Task: estimate the PBEsol result for Pb4CdTe5 in C2/m.
Answer: formation energy per atom -0.34 eV atom⁻¹